Simulation summary

We ran DFT-r2SCAN on a free-standing 0.56 nm thick (10-10) film of Pd2Si [P-62m, #189] (7-atomic-layer slab, Pd-terminated on both sides, unrelaxed spacing of 0.34 Å to the subsurface Si layer) (remark: this method missed its lab check on elements' work functions) and found that its work function Φ is 4.73 eV.

When a C atom (in C7H11Ru; bonded to 2 H, C and Ru; one of 2 alike) of the adsorbed product of the step O-H* + Ru(EtCp)(dmpd) → O-Ru(dmpd)* + EtCpH (dmpd = 2,4-dimethylpentadienyl) on OH-terminated α-cristobalite SiO2(101) bearing 4.9 single Si–OH groups per square nanometer (adsorbate coverage of 0.61 per nm²) is calculated with HSE06 ΔSCF on r2SCAN+rVV10 geometries (remark: not checked against measurements; the product may have lower forms), the core-level C 1s binding-energy shift (relative to C bonded to 2 H, C and Ru in gaseous Ru(EtCp)(dmpd)) is 0.68 eV.

When interstitial Fe at the coherent twin boundary on (111) in Si [Fd-3m] (charge 0) is calculated with PBEsol on r2SCAN geometries (remark: not checked against measurements), the minimum segregation energy over the fault sites (E_seg < 0 when bound) is -0.257 eV.

When a Hf atom (bonded to 6 O at 2.02 to 2.29 Å; 2.2 Å from the defect's centre; 5.0 Å into the amorphous HfO2 from the interface) at an O vacancy (charge +2; 5.8 Å into the amorphous HfO2 from the interface) in a stack of a-HfO2 on a-InGa3Zn2O8 is calculated with DFT-HSE06 (remark: one small model of the interface), the net charge on Hf from ground-state IAO population analysis is 1.54 e.

When a Ga atom (neighbours O at 1.85, 1.86, 1.87 and 1.91 Å; nearest metal Zn at 2.83 Å; 4.55 Å from the defect) at an O vacancy (charge +1; the missing O was bonded to 1 In, 1 Ga and 2 Zn; nearest metals Zn at 1.8 Å, Zn at 1.9 Å, Ga at 2.3 Å, In at 2.5 Å and Zn at 2.8 Å) in amorphous phase of In-Ga-Zn-O with 1:3:6 cation stoichiometry is calculated with DFT-r2SCAN (remark: a learned potential made the glass; this form is never the stable one in HSE06), the local s spin magnetization inside the PAW sphere is 0.002 electrons, the p-electron spin moment of the atom within its PAW sphere is 0.002 electrons and the nd↑ − nd↓ in the atom's PAW sphere is 0.000 electrons.

We ran optB88-vdW//rev-vdW-DF2 on CO2 on Ru(10-11) (remark: the same calculation in rev-vdW-DF2 missed its lab check) and found that its adsorbate binding energy (negative = attractive) is -0.79 eV and its formation energy relative to H2O(g), CH4(g) and H2(g) is 1.08 eV.

When a Zn atom (neighbours O at 1.86, 1.90 and 1.95 Å; nearest metal Zn at 2.68 Å; 2.42 Å from the defect) at an O vacancy (charge +1; the missing O was bonded to 1 In and 3 Zn; nearest metals Zn at 2.0 Å, In at 2.0 Å, Zn at 2.3 Å, Zn at 2.4 Å and Zn at 3.6 Å) in indium zinc oxide (amorphous, 1 In per 5 Zn) is calculated with DFT-r2SCAN (remark: not checked against measurements; a learned potential made the glass; the isotropic part lacks core polarization; this form is never the stable one in HSE06), the isotropic ⁶⁷Zn hyperfine coupling constant is 10.6 MHz, the principal ⁶⁷Zn hyperfine coupling constant of smallest magnitude is 7.2 MHz, the principal value of A(⁶⁷Zn) with the second-largest magnitude is 9.1 MHz and the ⁶⁷Zn hyperfine principal value (largest in magnitude) is 15.5 MHz.

When an O atom (bonded to 1 In, 1 Ga and 2 Zn at 1.88 to 2.19 Å) in amorphous phase of In-Ga-Zn-O with 5:1:6 cation stoichiometry (non-defective cell, melt-quench realization 2) is calculated with DFT-r2SCAN (remark: such values missed their lab check; a learned potential made the glass; the sign means little, as η is near 1), the ¹⁷O quadrupole coupling constant (C_Q) is -2.91 MHz and the asymmetry ηQ of the quadrupole coupling tensor is 0.90.

When the gas-phase dissociative electron attachment e⁻ + WI3 → WI2 + I⁻ is calculated with ωB97M-V//ωB97X-D3(BJ) (remark: not checked against measurements), the minimum energy thermochemically required for the reaction at 0 K is 0.02 eV.

We ran HSE06 ΔSCF on r2SCAN geometries on an In atom (neighbours O at 2.04, 2.12, 2.16, 2.20, 2.27 and 2.36 Å; nearest metal Ga at 3.11 Å) in amorphous InGaZnO4 cooled from the melt at 270 K/ps (non-defective cell, melt-quench realization 5) (remark: not checked against measurements; a learned potential made the glass) and found that its In 3d core-level binding energy shift relative to the In average in the defect-free film is -0.19 eV.

When an O atom (bonded to 4 In; 4.00 Å from the defect) at an O vacancy (charge 0; the missing O was bonded to 3 In; nearest metals In at 1.9 Å, In at 2.5 Å, In at 2.5 Å, In at 3.1 Å and In at 3.3 Å) in indium zinc oxide (amorphous, 5 In per 1 Zn) is calculated with DFT-r2SCAN (remark: such values missed their lab check; a learned potential made the glass; it may ionize in a larger cell), the ¹⁷O quadrupole coupling constant (C_Q) is 2.67 MHz and the asymmetry ηQ of the quadrupole coupling tensor is 0.69.

When an In atom (neighbours O at 2.09, 2.10, 2.11, 2.16 and 2.22 Å; nearest metal Zn at 2.98 Å; 4.83 Å from the defect) at an O vacancy (charge +1; the missing O was bonded to 1 Ga and 2 Zn; nearest metals Ga at 1.8 Å, Zn at 2.0 Å, Zn at 2.3 Å, Zn at 3.1 Å and Zn at 3.1 Å) in amorphous In-Ga-Zn oxide (In:Ga:Zn = 1:1:4) is calculated with LAK on r2SCAN geometries (remark: not checked against measurements; a learned potential made the glass; the isotropic part lacks core polarization; this form is never the stable one in HSE06), the isotropic hyperfine constant A_iso of ¹¹⁵In is 90.0 MHz, the smallest-magnitude principal value of the ¹¹⁵In hyperfine tensor is 87.0 MHz, the ¹¹⁵In hyperfine coupling tensor principal component (intermediate in magnitude) is 88.0 MHz and the principal hyperfine parameter Aii of ¹¹⁵In (largest in magnitude) is 96.0 MHz.

When an O atom (bonded to 4 In; 3.00 Å from the defect) at interstitial H (charge +1; as a hydroxyl; nearest metals In at 2.9 Å, In at 2.9 Å, In at 2.9 Å, In at 3.1 Å and In at 3.1 Å) in In2O3 in the amorphous state is calculated with HSE06 on r2SCAN geometries (remark: such values missed their lab check; a learned potential made the glass), the ¹⁷O quadrupole coupling constant (C_Q) is 3.24 MHz.

When the process HCl + GaCl2(PH2)(H2O) → PH3 + GaCl3(H2O) in the aqueous phase (1 M undissociated species in pure water, implicit solvent only) is calculated with ωB97M-V/C-PCM//B3LYP-D4 (remark: checked against only a few measurements), the Gibbs free energy of reaction at 25 °C is -66.0 kJ mol⁻¹.

When the elementary step MoCl5* → MoCl4* + Cl* on Cl-covered Mo(110) with 8.0 preadsorbed Cl atoms per nm² (periodic surface cell of 1.12 square nanometres) is calculated with rev-vdW-DF2 (remark: this method missed its lab check on clean surfaces' barriers; the layer rearranges into a higher form than its reference, and a lower one may exist; an adsorbed state may be short-lived; the barrier may be too high, as the path starts above the reactants' lowest state; the barrier may be too low, as DFT didn't follow the whole path), the intrinsic activation energy of the surface step, from the adsorbed reactant is 0.53 eV and the reverse barrier referenced to the products adsorbed separately is 1.10 eV.

When the etch step CHF3(g) → CF2 (near the surface, with no covalent bond to it) + F (on 1 Al) + H (on 1 O) (CHF3 breaking its C-F bond) on clean α-Al2O3(0001) (in-plane supercell area: 1.37 nm2) is calculated with transition-state theory on RPBE//r2SCAN+rVV10 (remark: not checked against measurements), the lg(r/s⁻¹) per free surface site at 250 °C, starting from the gas at a pressure of 1 Torr is -1.2, the lg(r/s⁻¹) per free surface site at 600 °C, starting from the gas at a pressure of 1 Torr is 0.2, the log10 of the rate coefficient in s⁻¹ for crossing the activation barrier from the adsorbed state, 25 °C is 5.9 and the log10 of the rate coefficient in s⁻¹ for crossing the activation barrier from the adsorbed state, 250 °C is 8.7.